Computed values

| Formula | Space group | Case | Theory | Remark | Result |
|---|---|---|---|---|---|
| clean RuAl(110) | - | surface Ru atom (bonded to 6 Al and 4 Ru, and to 3 C and Ru of the adsorbate; 0.4 Å above the adsorbate-free surface's top heavy atom) beside reacted (benzene)(1,3-cyclohexadiene)ruthenium (split into C12H13Ru (on Al and Ru) and H (on Ru)), surface concentration Γ = 1.00 nm⁻² | RPBE ΔSCF on r2SCAN+rVV10 geometries | its lab check passed, but had no case like this; its calibration, in a metal, may not carry over; other products may be lower | Ru 3d5/2 binding energy (referenced to the Fermi level, calibrated to one measured line) 279.36 eV |
| Cu | Fm-3m | Mg-F pair (Mg on Cu's site and F on Cu's site), supercell, N_sites = 108 | RPBE on rescaled r2SCAN geometries | not checked against measurements; only an order of magnitude, with no vibrational entropy | equilibrium log₁₀[c_pair/(c1 c2)] in dilute solution at 100 °C (c1 and c2 for unpaired atoms, all concentrations per host atom) 9.3; equilibrium log₁₀[c_pair/(c1 c2)] in dilute solution at 400 °C (c1 and c2 for unpaired atoms, all concentrations per host atom) 5.0 |
| NiAl | Pm-3m | under a constant hydrostatic pressure of 4 GPa, in tension along [111], other stresses relaxed, stress and strain counted from the hydrostatic state | r²SCAN | past the first instability in r2SCAN | Cauchy stress at 30% tensile strain 28.0 GPa; Cauchy stress at 32.5% tensile strain 27.4 GPa |
| amorphous InGaZnO_x (In/Ga/Zn molar ratio 1/3/2) | - | In atom (bonded to 6 O at 2.10 to 2.40 Å), sample 3, generated by quenching, no defect introduced | r²SCAN | such values missed their lab check, which had only other elements; a learned potential made the glass | ¹¹⁵In quadrupolar coupling constant C_Q -177 MHz; quadrupolar asymmetry 0.52 |